Relaxed structures from a DFT study of Zr on Zn's site in Zn4SeS3 (P-43m)

They can include metastable forms and reference structures, such as a clean host or a free molecule. Learned potentials proposed many of the starting structures, and made any amorphous part.

A periodic cell (S18Se6Zn23Zr, charge -1, net moment 3 μB), relaxed in HSE06 with forces of up to 0.13 eV/Å left:
48
Lattice="-5.4591 -5.4591 5.4591 -5.4591 5.4591 5.4591 -5.4591 0 -10.9182" pbc="T T T"
Zn -6.973 1.307 -6.829
S -8.088 -2.669 -5.626
Se -5.464 -0.035 -5.476
S -8.264 2.686 -5.48
Se -10.866 -5.392 -5.379
Zn -4.042 1.334 -4.066
Zn -9.551 1.374 -4.061
Zn -6.901 -1.463 -4.03
Zr -9.305 -3.85 -3.739
S -8.173 0.04 -2.754
S -10.96 2.677 -2.753
S -5.431 2.664 -2.752
S -2.708 -0.037 -2.722
S -11.234 -2.639 -2.633
Zn -7.077 -3.926 -1.61
Zn -9.393 -1.613 -1.594
Zn -4.04 -1.422 -1.401
Zn -12.304 1.293 -1.443
Zn -6.863 1.404 -1.406
Zn -9.563 3.925 -1.36
Se -10.861 -0.102 -0.085
Se -5.477 -0.033 -0.012
S -8.191 2.663 0.043
S -8.189 -2.735 0.09
Zn -12.253 -1.518 1.298
Zn -6.878 -1.395 1.434
Zn -9.558 1.319 1.38
Zn -4.097 1.394 1.374
Zn -6.844 4.072 1.35
S -5.499 -2.758 2.728
S -2.782 -0.034 2.675
S -10.856 2.727 2.703
S -5.479 2.724 2.718
S -13.538 -0.323 2.81
S -8.207 -0.011 2.756
Zn -4.095 -1.424 4.002
Zn -6.857 -4.102 4.09
Zn -9.601 -1.381 4.05
Zn -6.869 1.391 4.06
Zn -4.125 4.075 4.08
S -8.261 -2.746 5.405
Se -11.017 0.068 5.367
Se -5.486 -0.047 5.452
S -8.189 2.712 5.469
Zn -7.01 -1.377 6.805
Zn -9.601 1.386 6.806
Zn -6.841 4.065 6.83
S -8.292 0.007 8.161

A periodic cell (S18Se6Zn23Zr, charge +2), relaxed in DD-RSH-CAM with forces of up to 0.19 eV/Å left:
48
Lattice="-5.4591 -5.4591 5.4591 -5.4591 5.4591 5.4591 -5.4591 0 -10.9182" pbc="T T T"
Zn -6.936 1.342 -6.799
S -8.14 -2.674 -5.514
Se -10.915 0.007 -5.458
Se -5.442 0.014 -5.472
S -8.201 2.736 -5.452
Zn -9.517 1.388 -4.061
Zr -9.484 -4.035 -4.039
Zn -6.78 -1.328 -3.992
S -10.962 -2.682 -2.689
S -8.187 0.01 -2.729
S -2.726 -0.013 -2.726
S -10.908 2.738 -2.747
S -5.445 2.71 -2.718
Zn -12.25 1.342 -1.478
Zn -4.058 -1.389 -1.388
Zn -6.845 1.397 -1.386
Zn -6.775 -3.998 -1.321
Zn -9.451 -1.333 -1.326
Zn -9.555 3.974 -1.32
S -8.191 -2.737 0.011
Se -10.92 0.016 0.015
Se -5.464 -0.011 -0.002
S -8.17 2.714 0.014
Zn -9.504 -4.066 1.419
Zn -12.235 -1.482 1.358
Zn -1.467 -1.456 1.441
Zn -6.863 -1.384 1.398
Zn -9.489 1.396 1.419
Zn -4.099 1.406 1.381
Zn -6.858 4.064 1.405
S -5.462 -2.74 2.71
S -8.182 -0.005 2.736
S -2.737 0.013 2.707
S -10.903 2.727 2.727
S -5.469 2.728 2.733
S -13.598 -0.053 2.777
Zn -6.927 -3.996 3.993
Zn -9.516 -1.392 4.045
Zn -4.135 -1.339 3.978
Zn -4.018 4.001 3.992
Zn -6.864 1.397 4.054
S -8.186 2.727 5.448
Se -5.493 5.431 5.423
S -8.206 -2.738 5.458
Se -10.912 -0.026 5.461
Zn -6.937 -1.336 6.783
Zn -9.532 1.406 6.825
S -8.207 0.013 8.182

A periodic cell (S18Se6Zn23Zr, charge +1, net moment 1 μB), relaxed in DD-RSH-CAM with forces of up to 0.23 eV/Å left:
48
Lattice="-5.4591 -5.4591 5.4591 -5.4591 5.4591 5.4591 -5.4591 0 -10.9182" pbc="T T T"
Zn -6.904 1.383 -6.84
S -8.126 -2.613 -5.529
Se -5.423 0.034 -5.491
S -8.199 2.725 -5.46
Zn -9.521 1.391 -4.063
Zr -9.448 -4.03 -3.992
Zn -6.796 -1.32 -4.046
S -5.466 -2.72 -2.736
S -10.99 -2.614 -2.677
S -8.184 0.013 -2.73
S -2.718 -0.017 -2.725
S -10.918 2.727 -2.744
S -5.425 2.688 -2.722
Zn -6.805 -4.036 -1.356
Zn -4.062 -1.397 -1.396
Zn -12.292 1.384 -1.442
Zn -6.846 1.393 -1.389
Zn -9.495 -1.331 -1.344
Zn -9.539 3.974 -1.337
S -8.187 -2.728 -0.012
Se -10.937 0.026 0.025
Se -5.458 -0.012 -0.001
S -8.177 2.696 0.027
Zn -9.479 -4.07 1.403
Zn -12.241 -1.492 1.371
Zn -6.865 -1.39 1.394
Zn -9.514 1.395 1.43
Zn -4.075 1.405 1.374
Zn -6.856 4.051 1.404
S -5.473 -2.73 2.723
S -8.19 -0.009 2.732
S -2.726 0.02 2.699
S -5.463 2.712 2.721
S -13.555 -0.136 2.805
Zn -6.887 -4.035 4.034
Zn -4.1 -1.342 3.991
Zn -4.051 4.021 4.016
Zn -9.514 -1.402 4.05
Zn -6.867 1.396 4.052
S -8.207 2.71 5.447
Se -5.501 5.393 5.428
S -8.191 -2.729 5.454
Se -10.914 -0.024 5.462
Se -5.464 0.009 5.453
Zn -6.93 -1.331 6.821
Zn -9.548 1.406 6.847
Zn -6.912 4.013 6.867
S -8.223 0.028 8.197

A periodic cell (S18Se6Zn23Zr, net moment 2 μB), relaxed in DD-RSH-CAM:
48
Lattice="-5.4591 -5.4591 5.4591 -5.4591 5.4591 5.4591 -5.4591 0 -10.9182" pbc="T T T"
Zn -6.906 1.405 -6.837
S -8.091 -2.608 -5.577
Se -5.428 0.028 -5.495
S -8.21 2.732 -5.44
Zn -6.816 -1.346 -4.077
Zn -9.522 1.384 -4.063
Zr -9.465 -4.016 -4.008
S -2.735 -0.02 -2.75
S -10.899 2.735 -2.755
S -5.476 -2.719 -2.725
S -8.189 -0.004 -2.731
S -5.425 2.688 -2.723
S -11.031 -2.609 -2.63
Zn -6.817 -4.068 -1.356
Zn -4.061 -1.402 -1.404
Zn -9.532 -1.346 -1.355
Zn -12.284 1.407 -1.44
Zn -6.856 1.386 -1.4
Zn -9.509 3.997 -1.36
S -8.183 -2.718 -0.014
Se -10.942 0.03 0.036
Se -5.456 -0.009 -0.007
S -8.181 2.684 0.031
Zn -9.491 -4.065 1.379
Zn -12.274 -1.46 1.407
Zn -6.866 -1.388 1.393
Zn -9.53 1.397 1.438
Zn -4.057 1.404 1.364
Zn -6.854 4.04 1.401
S -5.477 -2.718 2.724
S -8.192 -0.007 2.738
S -2.718 0.024 2.688
S -5.458 2.698 2.714
S -13.532 -0.124 2.843
Zn -6.881 -4.065 4.03
Zn -4.066 -1.351 3.997
Zn -4.069 4.031 4.037
Zn -9.52 -1.405 4.058
Zn -6.858 1.39 4.063
S -8.182 -2.726 5.445
S -8.208 2.708 5.45
Se -5.518 5.402 5.392
Se -10.897 -0.02 5.488
Se -5.46 -0.008 5.455
Zn -6.879 4.034 6.842
Zn -6.912 -1.353 6.853
Zn -9.534 1.41 6.874
S -8.215 0.024 8.205

A periodic cell (S18Se6Zn23Zr, charge -1, net moment 1 μB), relaxed in DD-RSH-CAM with forces of up to 0.20 eV/Å left:
48
Lattice="-5.4591 -5.4591 5.4591 -5.4591 5.4591 5.4591 -5.4591 0 -10.9182" pbc="T T T"
Se -5.479 0.008 -10.869
Zn -9.511 -1.444 -6.83
Zn -6.958 1.326 -6.85
S -8.077 -2.733 -5.505
Se -5.388 0.033 -5.53
S -8.264 2.686 -5.51
Zn -6.789 -1.379 -4.07
Zn -9.542 1.39 -4.041
Zr -9.398 -3.985 -3.725
S -11.238 -2.659 -2.753
S -8.135 0.049 -2.784
S -2.728 -0.066 -2.687
S -10.967 2.684 -2.727
S -5.452 2.673 -2.725
Zn -7.297 -3.692 -1.704
Zn -9.122 -1.869 -1.733
Zn -4.066 -1.46 -1.381
Zn -12.279 1.255 -1.408
Zn -6.869 1.395 -1.388
Zn -9.525 3.925 -1.375
Se -10.765 -0.18 -0.19
Se -5.482 -0.047 0.011
S -8.195 2.666 0.042
S -8.137 -2.675 0.311
Zn -12.169 -1.547 1.206
Zn -9.576 1.276 1.343
Zn -6.854 4.103 1.333
Zn -4.102 1.385 1.385
Zn -9.48 -4.102 1.464
Zn -6.823 -1.341 1.58
S -13.523 -0.346 2.695
S -2.788 -0.045 2.711
S -10.848 2.719 2.671
S -5.492 2.738 2.698
S -5.456 -2.765 2.818
S -8.225 0.035 2.808
Zn -4.122 4.066 4.048
Zn -6.911 -4.083 4.085
Zn -9.659 -1.332 4.073
Zn -6.879 1.44 4.071
Se -11.124 0.131 5.312
S -8.305 -2.728 5.404
Se -5.478 -0.01 5.448
S -8.222 2.695 5.509
Zn -7.044 -1.329 6.752
Zn -9.677 1.36 6.795
Zn -6.883 4.033 6.863
S -8.306 0.024 8.158

A periodic cell (S18Se6Zn23Zr, charge -2, net moment 2 μB), relaxed in DD-RSH-CAM:
48
Lattice="-5.4591 -5.4591 5.4591 -5.4591 5.4591 5.4591 -5.4591 0 -10.9182" pbc="T T T"
Zn -6.825 -1.366 -9.507
Zn -6.889 1.296 -6.751
S -8.054 -2.675 -5.74
S -8.222 2.743 -5.491
Se -10.88 -5.394 -5.418
Se -10.889 -0.01 -5.445
Se -5.56 -0.12 -5.329
Zn -4.095 1.314 -4.06
Zn -9.504 1.458 -4.051
Zr -9.288 -3.842 -3.837
Zn -7.222 -1.775 -3.692
S -2.691 0.007 -2.697
S -8.15 0.203 -2.698
S -10.924 2.735 -2.742
S -11.208 -2.663 -2.634
Zn -7.246 -3.703 -1.778
Zn -9.168 -1.771 -1.772
Zn -12.218 1.273 -1.458
Zn -3.98 -1.393 -1.364
Zn -6.823 1.51 -1.369
Zn -9.58 4.005 -1.281
Se -10.788 -0.117 -0.106
Se -5.458 -0.005 -0.004
S -8.16 2.728 0.081
S -8.191 -2.73 0.197
Zn -12.216 -1.454 1.317
Zn -9.526 1.325 1.365
Zn -4.07 1.429 1.373
Zn -6.811 4.139 1.366
Zn -6.857 -1.373 1.453
S -10.851 -2.727 2.736
S -5.458 -2.725 2.732
S -2.744 0.032 2.683
S -5.451 2.757 2.719
S -13.555 -0.3 2.819
S -8.153 0.028 2.777
S -10.715 2.726 2.755
Zn -4.059 -1.373 3.983
Zn -6.848 -4.045 4.072
Zn -9.581 -1.304 4.077
Zn -6.829 1.427 4.081
Se -11.034 0.128 5.35
S -8.236 -2.705 5.409
S -8.144 2.731 5.511
Zn -6.956 -1.37 6.817
Zn -9.596 1.387 6.793
S -8.255 0.024 8.139
Zn -9.536 -1.36 9.52

A periodic cell (S18Se6Zn23Zr, charge -4), relaxed in DD-RSH-CAM with forces of up to 0.14 eV/Å left:
48
Lattice="-5.4591 -5.4591 5.4591 -5.4591 5.4591 5.4591 -5.4591 0 -10.9182" pbc="T T T"
Zn -6.753 -1.344 -9.475
Zn -6.912 1.229 -6.777
S -8.051 -2.733 -5.832
S -8.249 2.684 -5.523
Se -10.811 -5.34 -5.355
Se -10.871 -0.058 -5.417
Se -5.586 -0.157 -5.309
Zn -4.07 1.321 -4.107
Zn -9.46 1.413 -4.002
Zr -9.196 -3.697 -3.738
Zn -7.29 -1.786 -3.671
S -11.362 -2.733 -2.691
S -2.654 0.033 -2.679
S -10.934 2.672 -2.733
S -8.064 0.31 -2.607
Zn -7.315 -3.663 -1.835
Zn -9.205 -1.799 -1.833
Zn -12.261 1.197 -1.491
Zn -15.005 -1.347 -1.364
Zn -3.912 -1.372 -1.33
Zn -6.769 1.624 -1.332
Zn -9.602 3.998 -1.303
Se -10.777 -0.156 -0.143
Se -5.437 0.029 0.015
S -8.169 2.76 0.121
S -8.144 -2.685 0.271
Zn -12.26 -1.468 1.267
Zn -9.576 1.346 1.371
Zn -4.046 1.448 1.385
Zn -6.807 4.16 1.375
Zn -6.854 -1.328 1.496
S -10.823 -2.696 2.685
S -5.467 -2.735 2.711
S -2.787 -0.024 2.665
S -5.456 2.764 2.739
S -13.609 -0.391 2.76
S -8.143 0.089 2.799
S -10.623 2.763 2.824
Zn -4.063 -1.44 3.989
Zn -9.604 -1.261 4.023
Zn -6.796 -4.056 4.099
Zn -6.796 1.422 4.137
S -8.293 -2.716 5.319
Se -11.073 0.144 5.31
S -8.092 2.751 5.56
Zn -7.013 -1.436 6.767
Zn -9.612 1.393 6.762
S -8.303 -0.022 8.08

A periodic cell (S18Se6Zn23Zr, charge -3, net moment 1 μB), relaxed in DD-RSH-CAM with forces of up to 0.13 eV/Å left:
48
Lattice="-5.4591 -5.4591 5.4591 -5.4591 5.4591 5.4591 -5.4591 0 -10.9182" pbc="T T T"
Zn -6.76 -1.336 -9.494
Zn -6.837 1.306 -6.795
S -8.035 -2.69 -5.829
Se -10.867 -0.022 -5.46
S -8.212 2.706 -5.515
Se -10.822 -5.359 -5.408
Se -5.57 -0.132 -5.327
Zn -4.094 1.301 -4.05
Zn -9.468 1.422 -4.039
Zr -9.212 -3.753 -3.79
Zn -7.238 -1.815 -3.677
S -11.23 -2.628 -2.7
S -2.682 -0.005 -2.668
S -10.888 2.724 -2.745
S -8.152 0.191 -2.645
Zn -7.342 -3.685 -1.734
Zn -9.169 -1.866 -1.724
Zn -12.217 1.249 -1.492
Zn -14.975 -1.351 -1.391
Zn -3.973 -1.39 -1.324
Zn -6.845 1.524 -1.349
Zn -9.56 4.041 -1.303
Se -10.77 -0.132 -0.127
Se -5.462 0.021 0.024
S -8.178 2.747 0.106
S -8.159 -2.698 0.33
Zn -12.219 -1.465 1.281
Zn -9.577 1.35 1.38
Zn -4.061 1.454 1.374
Zn -6.811 4.146 1.377
Zn -6.852 -1.313 1.531
S -10.87 -2.737 2.732
S -5.453 -2.718 2.729
S -2.728 0.047 2.659
S -5.453 2.768 2.736
S -13.533 -0.307 2.774
S -8.176 0.085 2.818
S -10.708 2.72 2.835
Zn -4.026 -1.383 3.957
Zn -6.819 -4.054 4.076
Zn -9.626 -1.284 4.055
Zn -6.818 1.447 4.12
S -8.273 -2.711 5.344
Se -11.067 0.146 5.347
S -8.114 2.76 5.554
Zn -6.984 -1.389 6.747
Zn -9.6 1.396 6.789
S -8.255 0.004 8.097

A periodic cell (S18Se6Zn23Zr, charge -1, net moment 3 μB), relaxed in DD-RSH-CAM:
48
Lattice="-5.4591 -5.4591 5.4591 -5.4591 5.4591 5.4591 -5.4591 0 -10.9182" pbc="T T T"
Zn -6.971 1.306 -6.824
S -8.081 -2.67 -5.633
Se -5.467 -0.039 -5.471
S -8.267 2.689 -5.48
Se -10.877 -5.4 -5.389
Zn -4.043 1.329 -4.063
Zn -9.553 1.374 -4.06
Zn -6.905 -1.468 -4.021
Zr -9.308 -3.857 -3.753
S -10.959 2.68 -2.753
S -8.174 0.042 -2.75
S -2.707 -0.039 -2.717
S -5.43 2.664 -2.749
S -11.227 -2.639 -2.632
Zn -7.074 -3.925 -1.603
Zn -9.392 -1.608 -1.586
Zn -4.041 -1.424 -1.398
Zn -12.301 1.286 -1.449
Zn -6.863 1.406 -1.404
Zn -9.561 3.925 -1.356
Se -10.856 -0.103 -0.088
Se -5.478 -0.032 -0.012
S -8.187 2.664 0.047
S -8.191 -2.736 0.095
Zn -12.249 -1.521 1.296
Zn -6.844 4.077 1.349
Zn -6.877 -1.392 1.435
Zn -9.556 1.316 1.379
Zn -4.098 1.396 1.376
S -5.5 -2.759 2.726
S -2.783 -0.031 2.675
S -10.853 2.723 2.706
S -5.483 2.728 2.716
S -13.533 -0.32 2.81
S -8.205 -0.008 2.756
Zn -9.603 -1.376 4.048
Zn -4.094 -1.425 4
Zn -6.863 -4.096 4.087
Zn -6.866 1.393 4.06
Zn -4.123 4.073 4.076
S -8.266 -2.744 5.404
Se -11.021 0.073 5.361
Se -5.483 -0.048 5.451
S -8.186 2.714 5.469
Zn -7.009 -1.378 6.804
Zn -9.602 1.389 6.801
Zn -6.844 4.063 6.835
S -8.295 0.007 8.155
